DFT results

r²SCAN run on Na3AgZr2Se6 (C2/m) finished: Ag-site V_zz = 2.37 ×10²¹ V/m², EFG asymmetry parameter η at the Ag site = 0.17, Zr-site V_zz = -1.18 ×10²¹ V/m², EFG asymmetry parameter η at the Zr site = 0.24, absolute value of eQV_zz/h at the zirconium nucleus = 5.02 MHz, Zr NQR frequency ν_NQR (highest line) = 1.49 MHz
r²SCAN run on orthorhombic SrZnAl (Pnma) finished: Sr-site V_zz = 3.49 ×10²¹ V/m², EFG asymmetry parameter η at the Sr site = 0.22, absolute value of eQV_zz/h at the strontium nucleus = 25.7 MHz, Sr NQR frequency ν_NQR (highest line) = 4.27 MHz, Zn-site V_zz = 2.14 ×10²¹ V/m², EFG asymmetry parameter η at the Zn site = 0.66
r2SCAN+rVV10 run on orthorhombic Sr6Au2Ga (Fmmm) finished: Ga-site V_zz = 1.10 ×10²¹ V/m², EFG asymmetry parameter η at the Ga site = 0.40, absolute value of eQV_zz/h at the gallium nucleus = 4.55 MHz, Ga NQR frequency ν_NQR (highest line) = 2.34 MHz
r2SCAN+rVV10 run on monoclinic SrRhBi (P21/c) finished: Bi-site V_zz = 41.2 ×10²¹ V/m², EFG asymmetry parameter η at the Bi site = 0.93, absolute value of eQV_zz/h at the bismuth nucleus = 421 MHz, Bi NQR frequency ν_NQR (highest line) = 65.0 MHz
r²SCAN run on trigonal LaMgReO6 (P312) finished: O-site V_zz = -2.45 ×10²¹ V/m², EFG asymmetry parameter η at the O site = 0.91, absolute value of eQV_zz/h at the oxygen nucleus = 1.52 MHz, O NQR frequency ν_NQR (highest line) = 0.407 MHz
r²SCAN run on tetragonal La2ScAg3Sn4 (P-4m2) finished: La-site V_zz = 4.38 ×10²¹ V/m², EFG asymmetry parameter η at the La site = 0.82, absolute value of eQV_zz/h at the lanthanum nucleus = 21.8 MHz, La NQR frequency ν_NQR (highest line) = 4.33 MHz, Sc-site V_zz = -1.23 ×10²¹ V/m², EFG asymmetry parameter η at the Sc site = 0.00
r²SCAN run on orthorhombic LuCoSn (Pnma) finished: Lu-site V_zz = -9.19 ×10²¹ V/m², EFG asymmetry parameter η at the Lu site = 0.49, absolute value of eQV_zz/h at the lutetium nucleus = 775 MHz, Lu NQR frequency ν_NQR (highest line) = 162 MHz, Co-site V_zz = 4.13 ×10²¹ V/m², EFG asymmetry parameter η at the Co site = 0.61
r²SCAN run on orthorhombic YRh2B (Cmcm) finished: Y-site V_zz = -2.33 ×10²¹ V/m², EFG asymmetry parameter η at the Y site = 0.23, B-site V_zz = -0.44 ×10²¹ V/m², EFG asymmetry parameter η at the B site = 0.10, absolute value of eQV_zz/h at the boron nucleus = 0.427 MHz, B NQR frequency ν_NQR (highest line) = 0.214 MHz
r²SCAN run on monoclinic KNaZnH4 (P21/m) finished: K-site V_zz = 1.17 ×10²¹ V/m², EFG asymmetry parameter η at the K site = 0.82, absolute value of eQV_zz/h at the potassium nucleus = 1.71 MHz, K NQR frequency ν_NQR (highest line) = 0.946 MHz, Na-site V_zz = -0.62 ×10²¹ V/m², EFG asymmetry parameter η at the Na site = 0.40
r2SCAN+rVV10 run on monoclinic RbTl2GeS3 (C2/m) finished: Rb-site V_zz = -3.42 ×10²¹ V/m², EFG asymmetry parameter η at the Rb site = 0.41, absolute value of eQV_zz/h at the rubidium nucleus = 11.1 MHz, Rb NQR frequency ν_NQR (highest line) = 5.68 MHz, Ge-site V_zz = -4.97 ×10²¹ V/m², EFG asymmetry parameter η at the Ge site = 0.56
r²SCAN run on KMg3Pd(AsO4)3 (C2/c) finished: K-site V_zz = -3.46 ×10²¹ V/m², EFG asymmetry parameter η at the K site = 0.32, absolute value of eQV_zz/h at the potassium nucleus = 5.04 MHz, K NQR frequency ν_NQR (highest line) = 2.57 MHz
r²SCAN run on tetragonal ZnGa2 (I4/mmm) finished: Zn-site V_zz = -0.03 ×10²¹ V/m², Ga-site V_zz = 0.31 ×10²¹ V/m², EFG asymmetry parameter η at the Ga site = 0.00, absolute value of eQV_zz/h at the gallium nucleus = 1.28 MHz, Ga NQR frequency ν_NQR (highest line) = 0.639 MHz
r²SCAN run on hexagonal Hf5In3B (P63/mcm) finished: In-site V_zz = 9.70 ×10²¹ V/m², EFG asymmetry parameter η at the In site = 0.84, absolute value of eQV_zz/h at the indium nucleus = 181 MHz, In NQR frequency ν_NQR (highest line) = 28.4 MHz, B-site V_zz = 0.62 ×10²¹ V/m², EFG asymmetry parameter η at the B site = 0.00
r²SCAN run on Ca7TaSi2N9 (P21/m) finished: Ta-site V_zz = 35.2 ×10²¹ V/m², EFG asymmetry parameter η at the Ta site = 0.14, absolute value of eQV_zz/h at the tantalum nucleus = 2696 MHz, Ta NQR frequency ν_NQR (highest line) = 576 MHz
r²SCAN run on La4MgPd (F-43m) finished: Mg-site V_zz = 0.32 ×10²¹ V/m², EFG asymmetry parameter η at the Mg site = 0.00, absolute value of eQV_zz/h at the magnesium nucleus = 1.55 MHz, Mg NQR frequency ν_NQR (highest line) = 0.464 MHz, Pd-site V_zz = 14.0 ×10²¹ V/m², EFG asymmetry parameter η at the Pd site = 0.00
r2SCAN+U run on Mn3Cr2Ge3O12 (Ia-3d) finished: O-site V_zz = 8.52 ×10²¹ V/m², EFG asymmetry parameter η at the O site = 0.32, absolute value of eQV_zz/h at the oxygen nucleus = 5.27 MHz, O NQR frequency ν_NQR (highest line) = 1.55 MHz